tetragonal W₂MnFe (space group P4/mmm, tetragonal) (in the unit cell of V₂MnFe) was studied in PBE (remark: doubtful), where its mean Fermi velocity equals 2.929 10⁵ m/s.